Calculated properties

PdNiGe (space group P4/nmm) (+0.5% [001] uniaxial strain) was studied in r2SCAN, where its room-temperature resistivity equals 12.0 μΩ·cm. TlCdInBr6 (space group P312) was studied in MACE-MPA-0 (machine-learned potential), where its C$_{44}$ equals 5.26 GPa, its polycrystalline Poisson's ratio ν (Hill average) equals 0.317, its polycrystalline longitudinal sound velocity equals 2.162 km/s, its transverse wave speed c$_T$ in a polycrystalline solid equals 1.120 km/s and its Θ$_D$ (elastic) equals 111.8 K. Within r2SCAN, SrCa$_2$P$_2$ (space group P$\bar{3}$m1) (remark: without LO-TO splitting) is found to have a highest optical phonon frequency at Γ of 266 cm⁻¹. Within r2SCAN, Hf$_2$S (space group P6$_3$/mmc) (ε$_{biax}$ = -0.75% in the (0001) plane) (remark: without LO-TO splitting) is found to have a highest optical phonon frequency at Γ of 319 cm⁻¹.